{"formula": "SiH2Cl2* → SiHCl2* + H* on a RuSi(110) slab (CsCl type, Ru/Si-terminated) with a preadsorbed O coverage of 12.3 nm⁻²", "case": "surface cell area 0.97 nm²", "xc": "r²SCAN+rVV10//rev-vdW-DF2", "remark": "the same calculation in rev-vdW-DF2 missed its lab check on clean surfaces' barriers; the layer has a lower arrangement that the search missed; the surface itself rearranges; the search may have missed a lower arrangement of the layer; may include a further rebuilding of the surface; any barrier to entering the layer is left out; no saddle, and the path may rise further; the top lies below the separated reactants or products", "E_max(proposed path) − E(gas-phase reactant) [eV]": -0.29}